Relaxed structures from a DFT study of these cases, among others:
- the reaction 1/2 S2(g) → S(surface) on initially bare CoSi2(111), ending in a Si-Co-Si trilayer, after adsorbing 0.9 S per nm²
- the reaction S(g) → S(surface) on initially bare CoSi2(111), ending in a Si-Co-Si trilayer, after adsorbing 0.9 S per nm²
- the reaction H2S(g) → S(surface) + H2(g) on initially bare CoSi2(111), ending in a Si-Co-Si trilayer, after adsorbing 0.9 S per nm²
- the removal of one surface atom as Co(g) on initially bare CoSi2(111), ending in a Si-Co-Si trilayer, after adsorbing 0.9 S per nm²
- the removal of one surface atom as SiS(g) on initially bare CoSi2(111), ending in a Si-Co-Si trilayer, after adsorbing 0.9 S per nm²
- the removal of one surface atom as Co(g) on bare CoSi2(111), ending in a Si-Co-Si trilayer
- the reaction 1/2 S2(g) → S(surface) on initially bare CoSi2(111), ending in a Si-Co-Si trilayer, after adsorbing 3.6 S per nm²
- the reaction S(g) → S(surface) on initially bare CoSi2(111), ending in a Si-Co-Si trilayer, after adsorbing 3.6 S per nm²

They can include metastable forms and reference structures, such as a clean host or a free molecule. Learned potentials proposed many of the starting structures, and made any amorphous part.

The surface at one coverage (27 Co, 1 S and 54 Si atoms), relaxed in r2SCAN+rVV10 with the first 27 atoms held:
82
Lattice="11.2586 0 0 -5.6293 9.7502 0 0 0 27" pbc="T T F"
Si 0 0 2
Si 3.753 0 2
Si 7.506 0 2
Si -1.876 3.25 2
Si 1.876 3.25 2
Si 5.629 3.25 2
Si -3.753 6.5 2
Si 0 6.5 2
Si 3.753 6.5 2
Co 0 2.167 2.766
Co 3.753 2.167 2.766
Co 7.506 2.167 2.766
Co -1.876 5.417 2.766
Co 1.876 5.417 2.766
Co 5.629 5.417 2.766
Co -3.753 8.667 2.766
Co 0 8.667 2.766
Co 3.753 8.667 2.766
Si 1.876 1.083 3.532
Si 5.629 1.083 3.532
Si 9.382 1.083 3.532
Si 0 4.333 3.532
Si 3.753 4.333 3.532
Si 7.506 4.333 3.532
Si -1.876 7.583 3.532
Si 1.876 7.583 3.532
Si 5.629 7.583 3.532
Si -0.001 2.167 5.044
Si 3.756 2.153 5.043
Si 7.507 2.166 5.035
Si -1.876 5.421 5.035
Si 1.869 5.421 5.042
Si 5.643 5.421 5.043
Si -3.733 8.656 5.036
Si -0.003 8.664 5.035
Si 3.752 8.668 5.044
Co 1.88 1.066 5.84
Co 5.633 1.079 5.84
Co 9.38 1.085 5.842
Co 3.75 4.335 5.847
Co 7.511 4.333 5.84
Co -1.867 7.578 5.846
Co 5.647 7.589 5.84
Co 0 4.342 5.858
Co 1.869 7.58 5.858
Si 11.256 0.001 6.637
Si -1.873 3.248 6.64
Si 1.877 3.239 6.574
Si 5.645 3.241 6.621
Si -3.739 6.497 6.648
Si 3.763 6.505 6.574
Si -1.867 9.74 6.647
Si 1.88 9.748 6.64
Si -0.008 6.505 6.682
Si 1.887 1.062 8.131
Si 5.639 1.081 8.125
Si 9.382 1.084 8.135
Si 3.804 4.304 8.142
Si 7.513 4.327 8.126
Si 0.008 4.357 8.145
Si -1.862 7.575 8.138
Si 1.86 7.565 8.145
Si 5.654 7.585 8.131
Co 1.893 3.249 8.851
Co 5.652 3.237 8.921
Co -1.857 3.257 8.94
Co 3.762 6.486 8.851
Co -5.621 9.746 8.937
Co 1.881 9.73 8.94
Co -3.738 6.508 8.953
Co -1.876 9.733 8.953
Co -0.045 6.526 9.053
Si 0.005 2.154 9.552
Si 3.766 2.151 9.556
Si 7.529 2.153 9.6
Si -1.94 5.374 9.614
Si 1.936 5.382 9.593
Si 5.65 5.414 9.556
Si -3.764 8.674 9.607
Si 0.006 8.743 9.614
Si 3.767 8.669 9.552
S 0.711 6.089 11.143

A gas (1 S and 1 Si atoms), relaxed in r2SCAN+rVV10:
2
pbc="F F F"
Si 0 0.007 -0.967
S 0 -0.007 0.967

The surface at one coverage (27 Co, 4 S and 54 Si atoms), relaxed in r2SCAN+rVV10 with the first 27 atoms held:
85
Lattice="11.2586 0 0 -5.6293 9.7502 0 0 0 27" pbc="T T F"
Si 0 0 2
Si 3.753 0 2
Si 7.506 0 2
Si -1.876 3.25 2
Si 1.876 3.25 2
Si 5.629 3.25 2
Si -3.753 6.5 2
Si 0 6.5 2
Si 3.753 6.5 2
Co 0 2.167 2.766
Co 3.753 2.167 2.766
Co 7.506 2.167 2.766
Co -1.876 5.417 2.766
Co 1.876 5.417 2.766
Co 5.629 5.417 2.766
Co -3.753 8.667 2.766
Co 0 8.667 2.766
Co 3.753 8.667 2.766
Si 1.876 1.083 3.532
Si 5.629 1.083 3.532
Si 9.382 1.083 3.532
Si 0 4.333 3.532
Si 3.753 4.333 3.532
Si 7.506 4.333 3.532
Si -1.876 7.583 3.532
Si 1.876 7.583 3.532
Si 5.629 7.583 3.532
Si -0.006 2.161 5.043
Si 3.776 2.159 5.042
Si 7.507 2.16 5.043
Si -1.878 5.427 5.032
Si 1.879 5.438 5.036
Si 5.636 5.415 5.02
Si -3.744 8.648 5.042
Si 0.003 8.663 5.042
Si 3.744 8.659 5.045
Co 1.889 1.068 5.839
Co -0.007 4.346 5.831
Co 3.773 4.342 5.823
Co 7.508 4.341 5.83
Co -1.877 7.573 5.843
Co 5.641 1.081 5.862
Co 9.379 1.07 5.875
Co 1.88 7.591 5.871
Co 5.627 7.567 5.853
Si 1.883 3.257 6.479
Si -1.867 3.246 6.569
Si 5.633 3.248 6.592
Si -3.738 6.498 6.621
Si 0.008 6.506 6.632
Si 3.749 6.494 6.604
Si -1.854 9.737 6.604
Si 5.633 9.739 6.552
Si 1.862 9.742 6.698
Si 1.893 1.019 8.142
Si 0.008 4.335 8.139
Si 3.669 4.284 8.082
Si 7.569 4.334 8.061
Si -1.881 7.549 8.124
Si 5.666 7.574 8.105
Si 9.361 1.049 8.17
Si 5.649 1.129 8.163
Si 1.927 7.58 8.155
Co 1.847 3.16 8.766
Co 5.629 9.708 8.835
Co 9.371 3.243 8.855
Co 5.648 3.39 8.871
Co 3.843 6.432 8.894
Co 7.464 6.443 8.944
Co 0.038 6.491 8.933
Co -1.844 9.748 8.895
Co 7.458 0.025 9.081
Si 7.481 2.238 9.506
Si -1.85 5.424 9.533
Si -3.709 8.645 9.5
Si -0.01 2.138 9.563
Si 3.767 2.175 9.561
Si 1.891 5.4 9.631
Si -0.055 8.612 9.562
Si 3.796 8.603 9.568
S 5.653 5.441 9.704
Si 1.863 3.405 10.965
S 2.658 9.284 11.171
S 0.099 2.486 11.725
S 3.672 2.583 11.713

The surface at one coverage (27 Co, 9 S and 54 Si atoms), relaxed in r2SCAN+rVV10 with the first 27 atoms held:
90
Lattice="11.2586 0 0 -5.6293 9.7502 0 0 0 27" pbc="T T F"
Si 0 0 2
Si 3.753 0 2
Si 7.506 0 2
Si -1.876 3.25 2
Si 1.876 3.25 2
Si 5.629 3.25 2
Si -3.753 6.5 2
Si 0 6.5 2
Si 3.753 6.5 2
Co 0 2.167 2.766
Co 3.753 2.167 2.766
Co 7.506 2.167 2.766
Co -1.876 5.417 2.766
Co 1.876 5.417 2.766
Co 5.629 5.417 2.766
Co -3.753 8.667 2.766
Co 0 8.667 2.766
Co 3.753 8.667 2.766
Si 1.876 1.083 3.532
Si 5.629 1.083 3.532
Si 9.382 1.083 3.532
Si 0 4.333 3.532
Si 3.753 4.333 3.532
Si 7.506 4.333 3.532
Si -1.876 7.583 3.532
Si 1.876 7.583 3.532
Si 5.629 7.583 3.532
Si 0 2.172 5.021
Si 3.732 2.184 5.047
Si 7.516 2.159 5.027
Si -1.856 5.397 5.029
Si 1.879 5.414 5.039
Si 5.627 5.406 5.041
Si -3.758 8.679 5.04
Si 0.006 8.663 5.04
Si 3.749 8.661 5.044
Co 5.614 1.09 5.783
Co 9.398 1.075 5.82
Co 7.525 4.317 5.815
Co -1.867 7.569 5.823
Co 1.857 1.105 5.851
Co 0.01 4.321 5.902
Co 3.752 4.342 5.905
Co 1.871 7.584 5.891
Co 5.627 7.578 5.877
Si -3.744 6.485 6.472
Si 3.738 0 6.557
Si 7.492 0.035 6.567
Si 1.89 3.249 6.625
Si 5.645 3.242 6.568
Si 9.381 3.22 6.627
Si -0.014 6.503 6.572
Si 3.755 6.51 6.583
Si 5.628 9.745 6.574
Si 1.927 1.113 8.121
Si 5.539 1.085 8.052
Si 9.304 1.089 8.066
Si -0.116 4.279 8.132
Si 7.557 4.319 8.071
Si -1.86 7.61 8.112
Si 3.884 4.217 8.19
Si 5.519 7.618 8.215
Si 1.846 7.79 8.153
Co 7.459 6.525 8.681
Co -0.031 0.074 8.819
Co 3.611 6.465 8.832
Co 3.746 0.001 8.877
Co 7.41 0.246 8.915
Co 5.855 3.128 8.904
Co 1.867 3.286 8.904
Co 0.037 6.472 8.852
Co 9.35 3.156 8.983
Si -1.95 5.473 9.423
Si 5.611 5.403 9.494
Si -3.795 8.655 9.48
Si -0.019 8.685 9.514
S 0.04 2.128 9.599
Si 3.836 2.167 9.613
S 1.809 5.394 9.649
Si 3.666 8.742 9.555
Si 6.811 3.469 10.922
Si 7.353 0.264 11.13
S -2.252 4.104 11.074
Si -1.96 9.727 11.092
S 5.73 5.205 11.657
S -3.588 8.468 11.651
S 3.385 8.77 11.719
S 3.511 1.989 11.765
S -0.089 8.655 11.794
S 7.062 1.932 12.438

The surface at one coverage (27 Co, 14 S and 54 Si atoms), relaxed in r2SCAN+rVV10 with the first 27 atoms held:
95
Lattice="11.2586 0 0 -5.6293 9.7502 0 0 0 27" pbc="T T F"
Si 0 0 2
Si 3.753 0 2
Si 7.506 0 2
Si -1.876 3.25 2
Si 1.876 3.25 2
Si 5.629 3.25 2
Si -3.753 6.5 2
Si 0 6.5 2
Si 3.753 6.5 2
Co 0 2.167 2.766
Co 3.753 2.167 2.766
Co 7.506 2.167 2.766
Co -1.876 5.417 2.766
Co 1.876 5.417 2.766
Co 5.629 5.417 2.766
Co -3.753 8.667 2.766
Co 0 8.667 2.766
Co 3.753 8.667 2.766
Si 1.876 1.083 3.532
Si 5.629 1.083 3.532
Si 9.382 1.083 3.532
Si 0 4.333 3.532
Si 3.753 4.333 3.532
Si 7.506 4.333 3.532
Si -1.876 7.583 3.532
Si 1.876 7.583 3.532
Si 5.629 7.583 3.532
Si 3.74 2.144 5.02
Si 0.011 2.161 5.031
Si 7.481 2.16 5.025
Si -1.89 5.403 5.039
Si 1.885 5.409 5.02
Si 5.636 5.406 5.024
Si -3.737 8.674 5.027
Si -0.013 8.672 5.029
Si 3.787 8.694 5.03
Co 3.756 4.324 5.833
Co 1.901 7.599 5.826
Co 1.876 1.071 5.874
Co 5.603 1.066 5.859
Co 9.384 1.117 5.868
Co 0.016 4.332 5.875
Co 7.479 4.311 5.877
Co -1.878 7.571 5.891
Co 5.666 7.581 5.868
Si 0.02 6.506 6.541
Si 3.772 6.494 6.518
Si 7.502 0.026 6.607
Si 11.251 0.005 6.647
Si 1.896 3.228 6.629
Si 5.593 3.209 6.638
Si -1.876 3.287 6.629
Si -3.726 6.468 6.645
Si -1.899 9.735 6.667
Si 1.853 7.649 8.03
Si 5.56 1.026 8.115
Si 9.358 1.172 8.105
Si 0.064 4.243 8.097
Si 3.724 4.288 8.065
Si 7.369 4.273 8.103
Si 5.695 7.537 8.099
Si -1.861 7.57 8.139
Si 1.853 1.073 8.151
Co 0.086 6.461 8.83
Co 3.75 6.526 8.778
Co 7.538 0.025 8.937
Co 1.943 3.247 8.99
Co -1.875 3.4 8.995
Co 5.488 9.742 8.991
Co 5.468 3.145 9.058
Co -3.654 6.42 9.051
Co -1.912 9.708 9.088
Si 7.487 2.18 9.387
Si 5.555 5.391 9.405
Si 0.028 8.621 9.45
Si -0.017 2.169 9.508
S 1.972 5.465 9.546
Si -3.824 8.627 9.482
S 3.674 8.578 9.528
S -1.68 5.529 9.655
S 1.199 2.846 11.191
S 8.554 2.784 11.224
S 6.653 5.968 11.246
S -5.108 9.2 11.165
S 1.191 9.387 11.192
S 3.575 0.044 11.329
S 5.105 2.985 11.272
Si 5.35 0.963 12.042
Si 6.926 3.97 11.962
Si 1.741 0.971 12.202
S 5.558 0.951 14.144
S 7.132 4.107 14.058
S 1.756 1.063 14.161
Si 7.4 2.008 14.402
S 8.995 1.25 15.191

The surface at one coverage (27 Co, 18 S and 54 Si atoms, net moment 0.9 μB), relaxed in r2SCAN+rVV10 with the first 27 atoms held:
99
Lattice="11.2586 0 0 -5.6293 9.7502 0 0 0 27" pbc="T T F"
Si 0 0 2
Si 3.753 0 2
Si 7.506 0 2
Si -1.876 3.25 2
Si 1.876 3.25 2
Si 5.629 3.25 2
Si -3.753 6.5 2
Si 0 6.5 2
Si 3.753 6.5 2
Co 0 2.167 2.766
Co 3.753 2.167 2.766
Co 7.506 2.167 2.766
Co -1.876 5.417 2.766
Co 1.876 5.417 2.766
Co 5.629 5.417 2.766
Co -3.753 8.667 2.766
Co 0 8.667 2.766
Co 3.753 8.667 2.766
Si 1.876 1.083 3.532
Si 5.629 1.083 3.532
Si 9.382 1.083 3.532
Si 0 4.333 3.532
Si 3.753 4.333 3.532
Si 7.506 4.333 3.532
Si -1.876 7.583 3.532
Si 1.876 7.583 3.532
Si 5.629 7.583 3.532
Si 0.01 2.187 5.028
Si 3.759 2.16 5.03
Si 7.542 2.164 5.048
Si -1.867 5.43 5.029
Si 1.867 5.406 5.023
Si 5.641 5.418 5.023
Si 3.732 8.641 5.024
Si -3.739 8.669 5.016
Si -0.011 8.658 5.036
Co 5.657 1.078 5.845
Co 3.755 4.34 5.84
Co 7.527 4.347 5.844
Co 5.632 7.58 5.841
Co 1.874 1.091 5.866
Co 9.424 1.056 5.871
Co 0.006 4.338 5.902
Co -1.896 7.602 5.867
Co 1.846 7.557 5.893
Si -5.594 9.73 6.478
Si 3.758 0.016 6.621
Si 9.383 3.245 6.591
Si 1.895 3.251 6.612
Si 5.643 3.253 6.565
Si -3.711 6.486 6.643
Si 3.724 6.488 6.571
Si 1.913 9.737 6.588
Si -0.082 6.52 6.666
Si 5.647 7.33 7.958
Si 5.809 1.016 8.092
Si 1.987 1.135 8.127
Si 9.425 1.14 8.123
Si 7.45 4.335 8.113
Si 0.04 4.412 8.13
Si 3.828 4.421 8.083
Si 1.704 7.51 8.116
Si -1.959 7.733 8.152
Co 5.616 3.175 8.849
Co 3.866 0.153 8.948
Co 2.007 3.309 8.885
Co 9.339 3.276 8.861
Co 3.675 6.616 8.944
Co 2.108 9.611 8.926
S 0.115 0.151 8.956
Co 7.435 6.468 9.047
Co -0.167 6.5 9.073
Si 7.53 2.125 9.45
S 3.77 2.257 9.605
S -2.032 5.339 9.607
S 1.863 5.5 9.609
Si 0.063 8.769 9.555
Si 5.56 5.292 9.695
S 0.039 3.063 9.879
Co 5.482 7.975 9.975
S 3.364 8.351 10.232
S -3.889 7.559 11.046
Si -2.231 8.948 10.957
S -0.393 7.639 11.32
S 4.98 5.234 11.818
S 5.946 1.725 12.067
S 9.808 1.14 12.266
S 2.066 2.211 12.673
Si 6.095 3.749 12.824
Si 2.87 0.248 13.066
S 8.18 4.168 13.127
Si 0.296 1.334 13.495
Si 8.922 2.27 13.856
S -4.532 9.173 13.99
Si 5.728 1.465 14.194
S 5.097 3.449 14.685
S -1.307 9.728 14.672
S -0.573 2.557 15.027
S 7.624 1.06 15.079
